At the transition-state theory on optB88-vdW//r²SCAN+rVV10 level, MoCl5 adsorbed on a full inhibitor layer of aniline (bound by aniline → C6H6N* + H*; 1.4 per nm²) on dried amorphous SiO2 surface exposing strained Si sites (free OH density 1.4 nm⁻²) (cell footprint 1.45 nm², gas pressure set to 10 Pa) (remark: not checked against measurements; one patch of a glass that a learned potential made; the slab has a lower form; with estimated vibrations) shows a log10 of the equilibrium fractional coverage of the molecular (non-dissociated) precursor state at 400 °C, ignoring its reactions of -5.2.